At the PBEsol on HSE06 geometries level, a C dangling bond (backed by three Si) with added Cl (charge 0; 0.1 Å into the 4H-SiC from the interface at the C face (000-1) of 4H-SiC; nearest its centre are C at 0.9 Å, Cl at 0.9 Å and Si at 2.2 Å) in a stack of SiO2 on the basal planes of 4H-SiC (remark: atoms' shifts narrowly missed their lab check; one small model of the interface) shows a defect-induced initial-state ΔE_B(Si 2p) for one atom at a distance of 3.8 Å from the defect center of 0.03 eV. At the PBEsol on HSE06 geometries level, a Si dangling bond (backed by three Si, a model of the Pb1 centre) with added Br (charge 0; at the interface; nearest its centre are Br at 1.1 Å, Si at 1.1 Å and Si at 2.6 Å) in a stack of SiO2 on (001) silicon (remark: atoms' shifts narrowly missed their lab check; one small model of the interface) shows a defect-induced initial-state ΔE_B(Si 2p) for one atom at a distance of 3.7 Å from the defect center of -0.01 eV, a defect-induced ΔE_B(O 1s) (initial state, one atom 3.8 Å from the defect center, lower of 2 distinct values there) of -0.09 eV, a defect-induced chemical shift of the oxygen 1s binding energy (initial state, one atom, higher-valued of 2 environments at 3.8 Å from the defect centre) of -0.03 eV, a defect-induced initial-state ΔE_B(O 1s) for one atom at a distance of 3.9 Å from the defect center of -0.08 eV, a defect-induced initial-state ΔE_B(O 1s) for one atom at a distance of 4.0 Å from the defect center of 0.06 eV and a defect-induced initial-state ΔE_B(O 1s) for one atom at a distance of 4.1 Å from the defect center of 0.04 eV.